Simulation summary

## La$_2$CaP (R$\bar{3}$m)
r2SCAN+rVV10 results
E$_{form}$: -0.85 eV per atom

## SnPtNi$_2$ (Fm$\bar{3}$m)
r2SCAN results
E$_{form}$: -0.19 eV per atom

## C10H16CoN2O4S4 (P21/c)
r2SCAN+rVV10 results
E$_{form}$: -0.20 eV per atom

## RbTlNpBr6 (P-31c)
r2SCAN+U results
E$_{form}$: -1.59 eV per atom

## RuThSi$_3$ (I4mm)
r2SCAN results
E$_{form}$: -0.75 eV per atom

## KNi(N$_2$HS$_2$)(CN)$_2$ (P2$_1$/c)
r2SCAN+rVV10 results
E$_{form}$: -0.05 eV per atom

## PdMg$_{11}$Ba (C2/m)
r2SCAN results
E$_{form}$: -0.14 eV per atom

## Zn$_2$AgMgBa$_2$ (Ibam)
r2SCAN results
E$_{form}$: -0.15 eV per atom

## Co$_3$Mg$_2$Si (R$\bar{3}$m)
r2SCAN results
E$_{form}$: -0.20 eV per atom

## SrMgAgAu (R3m)
r2SCAN results
E$_{form}$: -0.48 eV per atom

## SnMgNa$_2$ (P6$_3$/mmc)
r2SCAN results
E$_{form}$: -0.28 eV per atom

## NbZrSr$_2$O$_6$ (P4/mmm)
r2SCAN results
E$_{form}$: -3.30 eV per atom

## Sn$_2$Ga$_2$Sc$_5$ (Cmce)
r2SCAN results
E$_{form}$: -0.68 eV per atom

## NaOsH2Br8 (C2/m)
r2SCAN+rVV10 results
E$_{form}$: -0.49 eV per atom

## Nb$_3$P$_6$TeO$_{24}$ (R3)
r2SCAN results
E$_{form}$: -2.41 eV per atom

## CrFe14Ga (Cmmm)
r2SCAN results
E$_{form}$: -0.01 eV per atom